{"formula": "RhAg7", "sg": "Fm-3m", "xc": "DFT-HSE06", "enthalpy of formation [eV per atom]": 0.09}